[mBEEF] rhombohedral PdSnF6 in R-3: volume per atom = 15.6 Å³/atom
[PBEsol] Mo2IrCuAl2 in F222: volume per atom = 14.7 Å³/atom
[HSE12] tetragonal SrCd3Ga in I4mm: volume per atom = 25.5 Å³/atom
[r2SCAN+rVV10] trigonal In5GaP4As2 in P3m1: volume per atom = 25.4 Å³/atom
[PBEsol] Mg2HgZnS4 in P3m1: volume per atom = 22.4 Å³/atom
[r2SCAN+SOC] MgHfZnGa in Pmmm, +2.25% biaxial strain in the (010) plane: volume per atom = 17.8 Å³/atom
[GFN1-xTB (tight binding)] rhombohedral In5Ga2As7 in R3m: volume per atom = 26.4 Å³/atom
[HSE06] tetragonal TiAuIn2 in P4/mmm, uniaxial strain ε = -1.2% along [001]: volume per atom = 19.0 Å³/atom
[N12] monoclinic Cs3In2I5 in C2/m: volume per atom = 51.8 Å³/atom
[SevenNet-l3i5 (machine-learned potential)] kesterite-type Cu2ZnGeTe4: volume per atom = 28.0 Å³/atom
[PBEsol] rhombohedral Li2ScO6Cl in R-3: volume per atom = 9.1 Å³/atom
[PET-MAD-S 1.6 (machine-learned potential)] orthorhombic MgSc2Ti in Cmmm: volume per atom = 22.3 Å³/atom
[PBEsol] tetragonal Ga3BN2P2 in P-4m2: volume per atom = 13.3 Å³/atom
[HSE06] rhombohedral copper(III) fluoride in R-3c, -2.4% biaxial strain parallel to (10-10): volume per atom = 12.2 Å³/atom
[PET-OMAD-S (machine-learned potential)] orthorhombic YLu3Zr2P6 in Amm2, +1.5% biaxial strain parallel to (010): volume per atom = 20.1 Å³/atom
[PET-MAD-S 1.6 (machine-learned potential)] monoclinic Ge3Si6C in Cm: volume per atom = 18.8 Å³/atom